Se1 Zn1, defect pair of a Cl atom occupying a Se lattice site and interstitial H (Cl_Se–H_i), charge 0, atom: Se with 4 Zn at 2.44 to 2.47 Å, 4.0 Å from the defect by r2SCAN ΔSCF (remark: such values missed their lab check, which had only other elements) → ΔBE(Se 3d) vs. defect-free bulk 0.11 eV, Se 3d BE shift due to initial-state effects, relative to the perfect lattice 0.10 eV, final-state relaxation contribution to the Se 3d BE shift from the perfect-lattice value 0.01 eV
In1 P1, defect pair of a Be atom occupying an In lattice site and a Se atom occupying a P lattice site (BeIn–SeP), charge 0, atom: Se with 1 Be at 2.47 Å and 3 In at 2.71 Å, part of the defect by HSE06 ΔSCF on r2SCAN geometries (remark: such values missed their lab check, which had only other elements; one k-point can split like atoms by about 0.3 eV) → Se 3d core-level shift with respect to Se_P in the +1 charge state -0.34 eV
molybdenite (MoS2) (P63/mmc, No. 194), defect pair of a F atom occupying a S lattice site and a Se atom occupying a S lattice site (FS–SeS), 2H polytype, at the measured lattice, charge +1, atom: Se with 3 Mo at 2.51 to 2.53 Å, 6 S at 3.15 to 3.24 Å and 1 F at 3.18 Å, part of the defect by HSE06 ΔSCF on r2SCAN geometries (remark: such values missed their lab check, which had only other elements) → Se 3d core-level shift with respect to Se_S in the 0 charge state 0.42 eV